Simulation summary

| Crystal | System | Theory | Remark | Reaction energy of the ligand's uptake [eV] |
|---|---|---|---|---|
| HfF4(100) | reaction Hf(OCH3)2* + F* + Si(CH3)3(OCH3)(g) → Hf(OCH3)3* + SiF(CH3)3(g) at a top Hf atom (originally bonded to 6 F), 1.52 nm² cell | HSE06-D3(BJ)//r2SCAN+rVV10 | not checked against measurements; a state may be metastable | -0.07 |
| surface site with coordination number 5 on α-AlF3(01-12) | reaction Al(Me2amd)2* + F* + H(Me2amd)(g) → Al(Me2amd)3* + HF(g) (Me2amd = N,N'-dimethylacetamidinate) at a top Al atom (originally bonded to 5 F), 1.92 nm² cell | r2SCAN+rVV10 | not checked against measurements; a state may be metastable | 0.88 |
| clean α-Al2O3(0001) | reaction Al(CH3COO)2* + CH3COOH(g) → Al(CH3COO)3* + H* (on O) at a top Al atom (originally bonded to 3 O), 1.37 nm² cell | HSE06-D3(BJ)//r2SCAN+rVV10 | not checked against measurements; a state may be metastable | -2.40 |
| HfF4 in amorphous form | reaction Hf* + F* + H(Me2amd)(g) → Hf(Me2amd)* + HF(g) (Me2amd = N,N'-dimethylacetamidinate) at a top Hf atom (originally bonded to 6 F), 1.39 nm² cell | r2SCAN+rVV10 | not checked against measurements; one site of one small amorphous model | -0.55 |
| (110) facet of ZnF2 | reaction Zn* + F* + SiI4(g) → ZnI* + SiFI3(g) at a top Zn atom (originally bonded to 5 F), 1.65 nm² cell | ωB97M-V//r2SCAN+rVV10 | not checked against measurements | -1.07 |
| clean monoclinic HfO2(-111) surface | reaction Hf(acac)2* + Hacac(g) → Hf(acac)3* + H* (on O) at a top Hf atom (originally bonded to 6 O), 1.31 nm² cell | RPBE//r2SCAN+rVV10 | not checked against measurements; a state may be metastable; crowded by its periodic images; the last uptake includes an O atom's return to its site | 0.87 |
| HfOF2 in amorphous form | reaction Hf* + F* + SiBr4(g) → HfBr* + SiFBr3(g) at a top Hf atom (originally bonded to 6 F), 1.39 nm² cell | HSE06-D3(BJ)//r2SCAN+rVV10 | not checked against measurements; one site of one small amorphous model | -0.26 |
| clean SnO2(110) (rutile) | reaction Sn* + Hacac(g) → Sn(acac)* + H* (on O) at a top Sn atom (originally bonded to 5 O), 1.29 nm² cell | rev-vdW-DF2//r2SCAN+rVV10 | not checked against measurements; sensitive to the slab's thickness | -2.56 |